First-principles data

- SrGaSi [Pmmm]: r²SCAN density of states within about 0.2 eV of the Fermi energy 0.334 states/eV per atom, direction-averaged ωp 3.868 eV, ρ0λ averaged over transport directions 21.67 10⁻¹⁶ Ω m²
- Ta2Co [I4/mcm], ε_biax = +2% in the (110) plane, all other strains zero: r²SCAN (remark: doubtful: the average over energy may be far from the value at the Fermi level itself, and can even change the other way) density of states within about 0.2 eV of the Fermi energy 0.911 states/eV per atom
- TaIr4Al5 [P4/mmm]: HSE06 density of states within about 0.2 eV of the Fermi energy 0.146 states/eV per atom
- VW [Fd-3m], +1.5% isotropic strain within the (111) plane: optB88-vdW density of states within about 0.2 eV of the Fermi energy 0.874 states/eV per atom, mean magnitude of the group velocity on the Fermi surface 5.261 10⁵ m/s
- ScIrGa2 [Cmcm], at p = 6 GPa: r²SCAN density of states within about 0.2 eV of the Fermi energy 0.537 states/eV per atom
- V2Ru3 [I4/mmm]: r²SCAN density of states within about 0.2 eV of the Fermi energy 0.767 states/eV per atom, direction-averaged ωp 3.462 eV, intraband plasma frequency ωp (E ∥ ab) 3.926 eV, c-axis unscreened plasma energy 2.265 eV, ρ0λ averaged over transport directions 13.19 10⁻¹⁶ Ω m², bulk resistivity × MFP, basal plane 10.62 10⁻¹⁶ Ω m²
- Nb2Al3 [P4/m], constrained to the Zr2Al3 lattice: HSE06 density of states within about 0.2 eV of the Fermi energy 0.438 states/eV per atom
- TaNb6Pd [Pm-3]: r²SCAN density of states within about 0.2 eV of the Fermi energy 1.322 states/eV per atom